First-principles data

| Formula | Theory | Remark | Rate per path of hopping along the step's foot (250 °C) [s⁻¹] | Rate per path of hopping along the step's foot (400 °C) [s⁻¹] |
|---|---|---|---|---|
| a single Ti adatom at a B step (with a triangular microfacet) of Mg(0001) | transition-state theory on PBEsol with r2SCAN+rVV10's prefactor | the same calculation in r2SCAN+rVV10 missed its lab check on barriers; the adatom is metastable, as it's lower once it enters or rearranges the surface; only a scale, as the barrier is under 3 kT | 2.5e+11 | 4.1e+11 |